CrVO4-type indium phosphate by r2SCAN+rVV10 => maximum phonon frequency ω$_{max}$ at the Gamma point (no NAC) 1169 1/cm, wavenumber of the most intense Raman band in the 120–400 cm⁻¹ region 243 1/cm, scattering efficiency S of the strongest band at Raman shifts from 120 to 400 cm⁻¹ 49.6 10⁻⁹ per cm and steradian, total Raman scattering efficiency in the 120–400 cm⁻¹ range (excluding LO modes) 57.0 10⁻⁹ per cm and steradian, area of the most intense Raman band in the 120–400 cm⁻¹ range as a percentage of the full-spectrum area 29 %
cubic BaZrO3 in Pm-3m by r2SCAN+rVV10, averaged at 300 K => mean hole effective mass m$_{h}$* 2.00 m₀
LuMgPdPt in F-43m by r2SCAN meta-GGA => width of the hyperbolic energy window 0.00 eV, C* value in CIELAB colour space 20, CIE L* 87, color coordinate a* -5, b* value 19, minimum plasma energy over polarizations 6.46 eV
MoIr in P4/mmm, #123 by isotropic Eliashberg theory in r2SCAN => r2SCAN superconducting transition temperature from isotropic Eliashberg theory 0.3 K; vs measured: MoIr (hexagonal, P63/mmc): superconducting temperature = 1.85 K
Mg$_{3}$Al$_{2}$Si$_{6}$O$_{18}$ in Cccm, #66 by r2SCAN meta-GGA => total magnetic moment per atom 0.00 μB per atom
Ba$_{2}$ZnSe$_{3}$ in Pnma, #62 by r2SCAN+rVV10 => lowest exciton binding energy including phonon screening 0.0515 eV, lowest-exciton radius r$_{exc}$ including lattice polarization 13.1 angstrom, upper phonon energy cutoff capturing nine-tenths of the lattice contribution to screening 27 meV, relative decrease in lowest-exciton binding energy from ionic screening 53 %, ratio of direct exciton binding energy to highest polar phonon energy 1.87
Rb$_{2}$MoO$_{3}$(SeO$_{3}$) in R3m, #160 by r2SCAN meta-GGA => total magnetic moment per atom 0.00 μB per atom
Rb$_{4}$WRe$_{2}$O$_{12}$ in I-42d, #122 by r2SCAN, of the electrons alone, at long wavelengths => index of refraction (n) 1.533, double refraction 0.012